* K₂LiGaF₆ (No. 225), v(F) center: r2SCAN with HSE06 band edges unpaired electron number in the q = +1 state 0.00, unpaired electron number in the q = 0 state 1, unpaired electron number in the q = -1 state 0.00